DFT results

Formula	Method	d(C_ads–Hf_surf), shortest [angstrom]	d(N_ads–Hf_surf), shortest [angstrom]	C–H bond distance in the adsorbate [angstrom]	Length of the longest C-C bond within the adsorbed species [angstrom]	C–N bond distance in the adsorbate [angstrom]	N–H bond distance in the adsorbate [angstrom]
CH₂C(CH₂)NH/HfN(100) with mixed Hf/N termination	rev-vdW-DF2	2.38	2.28	1.10	1.46	1.37	1.03